r2SCAN predicts that a neutral N vacancy (V_N) in Mo₃Hf₁₃N₁₆ [P3m1, no. 156] has a M_tot(with vacancy) − M_tot(pristine) of 0.00 μB. r2SCAN+U gives a neutral O vacancy (V_O) in manganese antimonate [P321, no. 150] a M_tot(with vacancy) − M_tot(pristine) of 0.00 μB. r2SCAN predicts that a neutral O vacancy (V_O) in TaHfBiO₆ [Pna2₁, no. 33] has a M_tot(with vacancy) − M_tot(pristine) of 0.00 μB. r2SCAN predicts that a neutral O vacancy (V_O) in Zn₈Mg₃₀Li₂O₃₉ [P4/mmm, no. 123] has a M_tot(with vacancy) − M_tot(pristine) of 0.00 μB. r2SCAN gives a neutral O vacancy (V_O) in Al₂BiLaO₆ [R3, no. 146] a M_tot(with vacancy) − M_tot(pristine) of 0.00 μB. r2SCAN gives a neutral N vacancy in HfZrN2 [P63/mmc] a M_tot(with vacancy) − M_tot(pristine) of 0.00 μB. HSE06+D3 gives a neutral S vacancy (V_S) in Sn₂Lu₂S₅ [P-3m1, no. 164] a M_tot(with vacancy) − M_tot(pristine) of 0.00 μB. r2SCAN predicts that a neutral O vacancy (Vac_O) in VPdCuO₆ [P2₁/m, no. 11] has a M_tot(with vacancy) − M_tot(pristine) of 1.86 μB. r2SCAN predicts that a neutral Fe vacancy (V_Fe) in ZnRh₂Fe [P4/mmm, no. 123] has a M_tot(with vacancy) − M_tot(pristine) of -4.3 μB. r2SCAN gives a neutral Ni vacancy (V_Ni) in Ni₁₇Ti₆Ge₇ [I4mm, no. 107] a M_tot(with vacancy) − M_tot(pristine) of 0.00 μB. r2SCAN predicts that a neutral Ga vacancy (V_Ga) in AlGaRh₂ [Fm-3m, no. 225] has a M_tot(with vacancy) − M_tot(pristine) of 0.00 μB. r2SCAN predicts that a neutral Fe vacancy (V_Fe) in Pt₂Co₃Fe [Cmmm, no. 65] has a M_tot(with vacancy) − M_tot(pristine) of -2.38 μB. r2SCAN+rVV10 gives a neutral Se vacancy in Ca4Cd2As2Se3 [P-3m1] a M_tot(with vacancy) − M_tot(pristine) of 0.00 μB. r2SCANh predicts that a neutral O vacancy (V_O) in WIn₂O₆ [P321, no. 150] has a M_tot(with vacancy) − M_tot(pristine) of 0.00 μB. PBEsol predicts that a neutral O vacancy (V_O) in TiPdPr₂O₇ [Imma, no. 74] (remark: 4f moments left out) has a M_tot(with vacancy) − M_tot(pristine) of 0.00 μB. r2SCAN+rVV10 gives a neutral Te vacancy (V_Te) in In₂Ag₂Te₃S [C2, no. 5] a M_tot(with vacancy) − M_tot(pristine) of 0.00 μB. r2SCAN gives a neutral Cu vacancy (V_Cu) in Au₃CuY₄Si₄ [P6₃/mmc, no. 194] a M_tot(with vacancy) − M_tot(pristine) of 0.00 μB. r2SCAN gives a neutral O vacancy (V_O) in Sc₃NiO₆ [P-1, no. 2] a M_tot(with vacancy) − M_tot(pristine) of 2 μB. r2SCAN predicts that a neutral O vacancy (V_O) in Hf₃TiO₁₈As₄ [Cm, no. 8] has a M_tot(with vacancy) − M_tot(pristine) of 0.00 μB. r2SCAN predicts that a neutral O vacancy (V_O) in GaSc₃O₆ [R-3, no. 148] has a M_tot(with vacancy) − M_tot(pristine) of 0.00 μB. r2SCAN gives a neutral Al vacancy (V_Al) in Al₂Y₂C₃ [R-3m, no. 166] a M_tot(with vacancy) − M_tot(pristine) of -2.72 μB. r2SCAN+rVV10 predicts that a neutral Se vacancy in HgMoSe2 [P-6m2] has a M_tot(with vacancy) − M_tot(pristine) of 0.00 μB. r2SCAN gives a neutral Ni vacancy (V_Ni) in Sn₃Ni₄ [Pm, no. 6] a M_tot(with vacancy) − M_tot(pristine) of 0.00 μB. r2SCAN gives a neutral Ni vacancy (V_Ni) in GaNiTa [Pnma, no. 62] a M_tot(with vacancy) − M_tot(pristine) of 0.00 μB.